Calculated properties

At the ωB97X-D3(BJ) level, the silyl-transfer reaction AlH(CH3)2 + SiH2Cl2 → Al(SiHCl2)(CH3)2 + H2 in the gas phase shows an activation entropy at 298 K and 1 bar (from separated reactants, singlet path) of -165.9 J/(mol K) and a zero-point contribution to the activation enthalpy (from separated reactants, singlet path) of 2.2 kJ/mol.